Calculated properties

formula, space group, case, functional, remark, result
AgGaS2, No. 156, -, PBEsol, -, highest zone-centre vibration of the computed cell 367.7 cm⁻¹
Lu2C3N6, No. 12, -, PBEsol, -, lowest optical phonon at the zone centre (negative if imaginary) 83.90 cm⁻¹; mean electronic relative permittivity 4.792; long-wavelength refractive index (mean over directions) 2.189
AlInSSe2, No. 9, -, PBEsol, -, static permittivity 11
BaSrFe2C6, No. 225, on the lattice of BaSrFe2O6, PBEsol, -, density of states within about 0.2 eV of the Fermi level 0.911 states/eV per atom; spin polarisation near the Fermi level 19.44 %; largest spin moment on one atom 0.790 μB
Cu2MgSiS2Te2, No. 42, -, PBEsol, -, bulk modulus 63 GPa
Al5P2AsSb2, No. 119, -, PBEsol, -, mean electron mass 0.31 m_e
Ag2SnSe2Te, No. 36, -, PET-OMat-S (machine-learned potential), -, lowest optical phonon at the zone centre (negative if imaginary) 24.69 cm⁻¹; mean lattice thermal conductivity at 300 K 0.693 W/(m K); mean lattice thermal conductivity at 300 K with a single isotope of each element 0.694 W/(m K)
Ti3Al, I4/mmm, -, PBEsol, -, "density of states within about 0.2 eV of the Fermi level 1.042 states/eV per atom; mean Fermi velocity 2.151 10⁵ m/s; Drude plasma energy (mean over directions) 3.364 eV; Drude plasma energy (in the basal plane) 3.775 eV; resistivity times mean free path, ρλ (mean over directions) 12.21 10⁻¹⁶ Ω m²; resistivity times mean free path, ρλ (in the basal plane) 9.645 10⁻¹⁶ Ω m²"
Mn2CoAl, F-43m, -0.5% uniaxial strain along [001], r2SCAN, -, lowest optical phonon at the zone centre (negative if imaginary) 168.2 cm⁻¹
SrCuSi, No. 109, -, r2SCAN, without LO-TO splitting, top optical phonon 275 cm-1
VMoGe4, No. 12, -, HSE06, -, volume 15 Å³/atom
BaZnO2, No. 152, -1% uniaxial strain along [1-100], PET-MAD-S 1.6 (machine-learned potential), -, lowest optical phonon at the zone centre (negative if imaginary) 73.75 cm⁻¹
Sn2GePb5, No. 35, +2% biaxial strain in the (001) plane, PET-OMAD-S (machine-learned potential), -, "energy relative to the unstrained cell 2.896 meV/atom; mean in-plane stress, positive in tension 0.617 GPa"
Nb2Si, No. 189, -, r²SCAN-L, -, density of states within about 0.2 eV of the Fermi level 0.964 states/eV per atom
Ag5Cu3, No. 123, -, r2SCAN, -, resistivity from phonons at 300 K (in the basal plane) 2.797 μΩ cm; resistivity from phonons at 300 K (along c) 2.749 μΩ cm; electron-phonon coupling constant λ 0.185; electrons' mean free path at 300 K 31.62 nm
KZnSH, R-3m, -, PET-MAD-S 1.6 (machine-learned potential), -, volume 19 Å³/atom